DFT results

When TiNbSi in I4mm is calculated with DFT-PBEsol, the N(E) within ~0.2 eV of E<sub>F</sub> is 0.872 states/eV per atom, the avg. Fermi velocity v<sub>F</sub> is 2.833 10⁵ m/s, the G<sub>H</sub> is 82.26 GPa, the modulus of elasticity (Hill average) is 212.3 GPa, the unscreened plasma energy averaged over polarisation directions is 3.704 eV and the ħω_p,ab is 3.337 eV.
We ran DFT-PBEsol on trigonal CV<sub>2</sub> in P-3m1 (+1% uniaxial deformation along [0001]) and found that its N(E) within ~0.2 eV of E<sub>F</sub> is 0.513 states/eV per atom, its avg. Fermi velocity v<sub>F</sub> is 2.090 10⁵ m/s, its strain energy per atom is 1.344 meV per atom and its longitudinal stress in uniaxial tension (+) or compression (−) is 4.240 GPa.
We ran DFT-r2SCAN on rhombohedral LiNiTe<sub>2</sub> in R-3m and found that its N(E) within ~0.2 eV of E<sub>F</sub> is 0.731 states/eV per atom, its avg. Fermi velocity v<sub>F</sub> is 4.044 10⁵ m/s, its unscreened plasma energy averaged over polarisation directions is 4.348 eV, its ħω_p,ab is 4.737 eV, its unscreened plasma frequency along c is 3.440 eV and its ⟨ρλ⟩ (orientational average) is 12.86 10⁻¹⁶ Ω m².
When orthorhombic AlAuTi in Immm is calculated with DFT-r2SCAN, the N(E) within ~0.2 eV of E<sub>F</sub> is 0.823 states/eV per atom, the unscreened plasma energy averaged over polarisation directions is 4.033 eV and the ⟨ρλ⟩ (orientational average) is 11.31 10⁻¹⁶ Ω m².
We ran MS-B86bl on orthorhombic Al<sub>3</sub>PtRu<sub>2</sub> in Cmmm (at a pressure of 1.5 GPa) and found that its N(E) within ~0.2 eV of E<sub>F</sub> is 0.239 states/eV per atom.
We ran DFT-HSE06 on orthorhombic MoNiSi in Imma and found that its N(E) within ~0.2 eV of E<sub>F</sub> is 0.372 states/eV per atom.
When Hf3TaN4 in P-6m2 is calculated with HSE12s, the N(E) within ~0.2 eV of E<sub>F</sub> is 0.304 states/eV per atom.
We ran r²SCAN+SOC on tetragonal CoGe<sub>2</sub>IrLu in I-4m2 (+0.75% (001) biaxial strain) and found that its N(E) within ~0.2 eV of E<sub>F</sub> is 0.378 states/eV per atom, its strain energy per atom is 1.562 meV per atom and its avg. in-plane stress (+ = tension) is 1.969 GPa.
When tetragonal CuLaScSi<sub>2</sub> in I-4m2 is calculated with DFT-r2SCAN, the N(E) within ~0.2 eV of E<sub>F</sub> is 0.495 states/eV per atom, the unscreened plasma energy averaged over polarisation directions is 2.822 eV, the ħω_p,ab is 2.278 eV, the unscreened plasma frequency along c is 3.676 eV, the ⟨ρλ⟩ (orientational average) is 22.42 10⁻¹⁶ Ω m² and the basal-plane resistivity scaling figure of merit (ρ<sub>0λ</sub>) is 32.12 10⁻¹⁶ Ω m².
When hexagonal Re<sub>3</sub>Ru<sub>5</sub> in P-6m2 is calculated with DFT-HSE06, the N(E) within ~0.2 eV of E<sub>F</sub> is 0.550 states/eV per atom.
When cubic RhSbV in F-43m (at a pressure of 7.5 GPa) is calculated with DFT-PBEsol, the N(E) within ~0.2 eV of E<sub>F</sub> is 0.856 states/eV per atom, the avg. Fermi velocity v<sub>F</sub> is 1.775 10⁵ m/s, the spin polarisation of the electronic states near the Fermi level is 98.56 % and the maximum local spin moment is 1.068 μ_B.
When Rh2CuPb in Fm-3m is calculated with DFT-HSE06, the N(E) within ~0.2 eV of E<sub>F</sub> is 0.303 states/eV per atom and the avg. Fermi velocity v<sub>F</sub> is 6.755 10⁵ m/s.
We ran r²SCAN+rVV10 on tetragonal In<sub>4</sub>NiRh<sub>2</sub> in I4/mmm and found that its N(E) within ~0.2 eV of E<sub>F</sub> is 0.497 states/eV per atom.
When Cu3Au-type Ir<sub>3</sub>V is calculated with r²SCAN+rVV10, the N(E) within ~0.2 eV of E<sub>F</sub> is 0.480 states/eV per atom, the avg. Fermi velocity v<sub>F</sub> is 5.232 10⁵ m/s, the unscreened plasma energy averaged over polarisation directions is 5.622 eV and the ⟨ρλ⟩ (orientational average) is 10.69 10⁻¹⁶ Ω m².
We ran DFT-PBEsol on rhombohedral S<sub>2</sub>Sc<sub>3</sub> in R-3m (+1.2% uniaxial deformation along [0001]) and found that its N(E) within ~0.2 eV of E<sub>F</sub> is 0.956 states/eV per atom, its unscreened plasma energy averaged over polarisation directions is 2.366 eV, its ħω_p,ab is 2.152 eV, its unscreened plasma frequency along c is 2.745 eV, its ⟨ρλ⟩ (orientational average) is 20.07 10⁻¹⁶ Ω m² and its basal-plane resistivity scaling figure of merit (ρ<sub>0λ</sub>) is 22.39 10⁻¹⁶ Ω m².
We ran r²SCAN+rVV10 on hexagonal ordered Sn<sub>0.25</sub>Si<sub>0.75</sub> in P-6m2 (in the unit cell of GeSi<sub>3</sub>) and found that its N(E) within ~0.2 eV of E<sub>F</sub> is 0.116 states/eV per atom.